Calculated properties

crystal, case, functional, remark, energy relative to 0.5 anatase TiO2 + 0.5 rutile GeO2 [meV per formula unit]
anatase TiO2/GeO2 (100) superlattice, "alternating 1 and 1 cation planes, zero stress", PBEsol, not checked against measurements, 134.7